Calculated properties

Crystal, Case, Functional, Length of the developing germanium–chlorine bond [angstrom], Mayer bond order between the bond-forming Ge and Cl atoms
gas-phase ligand-exchange TS for WO2Cl2 + GeH4 → WH(O)2Cl + GeH3Cl, reaction path with 2S+1 = 1, ωB97X-D3(BJ), 2.50, 0.49